PBEsol+DMFT run on Y2MnAuC in P4/mmm finished: largest lasting moment of a d shell in the paramagnet = 2.811 μB, largest instantaneous moment of a d shell = 3.144 μB